Simulation summary

* Au3InGaSb (P21/m), (001) surface, 8.1 Å film: DFT-PBEsol γ_surf 0.70 J/m²
* Nb4O5 (P42/nmc), Fe substituting for Nb, 1 in 16: DFT-HSE06 (remark: doubtful: the cells may be in different spin or electronic states, so their differences needn't come from the stated change) DOS near EF (about ±0.4 eV) 0.055 states/eV per atom
* In3GaAs3Sb (Pmm2), Si substituting for As (next to 2 Ga and 2 In), 1 in 12: DFT (LDA) (remark: doubtful: it includes the strain energy of another functional's geometry) energy of substitution 1.12 eV
* Sc4CoSb (001) (C2/c, no. 15), 12.6 Å film: r2SCAN+rVV10 γ_surf 1.54 J/m²